Calculated properties

## amorphous SiO2 with 4.1 OH per 100 Å² of surface, reaction O-H* + Ta(NMe2)5 → O-Ta(NMe2)4* + HNMe2 (Ta(NMe2)5 = pentakis(dimethylamido)tantalum) at a full inhibitor layer of acetic acid (bound by AcOH + OH* → C2H3O2* + H2O; 3.4 per nm²), 1.45 nm² cell, gas at 10 Pa
transition-state theory on ωB97M-V//r²SCAN+rVV10 results
remark: not checked against measurements; one patch of a glass that a learned potential made; the slab has a lower form; with estimated vibrations
Arrhenius parameter Ea for the rate constant from the adsorbed state at 250 °C: 1.37 eV
log10 of the first-order rate constant for reaction of the adsorbed species, in s⁻¹, at 250 °C: -0.1
log10 of the reactive sticking probability at 250 °C: -15.1

## bare Cu(111), reaction RuCpEt(CO)2 → Ru(C5H5)Et(CO)* + CO* (RuCpEt(CO)2 = dicarbonyl(cyclopentadienyl)(ethyl)ruthenium), 0.88 nm² cell, gas at 10 Pa
transition-state theory on rev-vdW-DF2//r²SCAN+rVV10 results
remark: this method missed its lab check on sticking probabilities
Arrhenius parameter Ea for the rate constant from the adsorbed state at 250 °C: 0.42 eV
log10 of the first-order rate constant for reaction of the adsorbed species, in s⁻¹, at 250 °C: 7.5
common logarithm of the rate coefficient for the reverse process (per second) at 250 °C: 8.4
log10 of the site-normalised forward rate (s⁻¹) at 250 °C, reverse step neglected: -0.2

## amorphous Al2O3 with 7.2 OH per nm², reaction O-H* + MoO2Cl2 → O-MoO2Cl* + HCl at a full inhibitor layer of tris(dimethylamino)(methyl)silane (bound by SiMe(NMe2)3 + H* → SiC5H15N2* + C2H7N; 1.8 per nm²), less one molecule per cell,, 1.11 nm² cell, gas at 10 Pa
transition-state theory on r²SCAN+rVV10 results
remark: not checked against measurements; one patch of a glass that a learned potential made; other bonds change too; the slab has a lower form; with estimated vibrations
Arrhenius parameter Ea for the rate constant from the adsorbed state at 400 °C: 0.55 eV
log₁₀ of the Arrhenius prefactor for the surface reaction starting from the adsorbed state, in s⁻¹, at 400 °C: 13.2
log10 of the first-order rate constant for reaction of the adsorbed species, in s⁻¹, at 400 °C: 9.1
common logarithm of the rate coefficient for the reverse process (per second) at 400 °C: 8.8
Arrhenius activation energy for desorption of the gaseous product at 400 °C: 0.68 eV
log10 of the attempt frequency for desorption of the volatile product in s⁻¹ at 400 °C: 15.6

## bare Ru(0001), reaction HfCl4 → HfCl3* + Cl* at a full inhibitor layer of 1-hexyne (bound by BuCCH → C6H9* + ½ H2; 6.3 per nm²), 1.57 nm² cell, gas at 10 Pa
transition-state theory on r²SCAN+rVV10 results
remark: not checked against measurements; from a constrained structure, not a true saddle; the inhibitors move aside, over an unknown barrier; with estimated vibrations
Arrhenius parameter Ea for the rate constant from the adsorbed state at 250 °C: 6.35 eV
log₁₀ of the Arrhenius prefactor for the surface reaction starting from the adsorbed state, in s⁻¹, at 250 °C: 12.0
log10 of the first-order rate constant for reaction of the adsorbed species, in s⁻¹, at 250 °C: -49.2
log10 of the reactive sticking probability at 250 °C: -63.5